First-principles data

crystal; symmetry; case; theory; surface formation energy [J/m^2]
Cd1 S2 Te3 Zn4(11-20); R3m; 6.2 Å film; HSE06 hybrid DFT; 0.29